* magnesium hexafluorostannate (MgSnF6) (Fm-3m): r2SCAN conduction-band effective mass 0.63 mₑ
* LuNbN2 (P63/mmc): HSE06 conduction-band effective mass 0.31 mₑ